Computed values

Crystal, Space group, Method, Hill-averaged shear modulus GH [GPa], E_VRH [GPa], Isotropic Poisson ratio (VRH), Polycrystalline longitudinal sound velocity [km/s], Polycrystalline shear wave velocity [km/s], Debye characteristic temperature from elastic data [K]
Y4PSb3, Cmmm, PET-OMat-S (machine-learned potential), 36.06, 90.95, 0.261, 4.473, 2.544, 277.2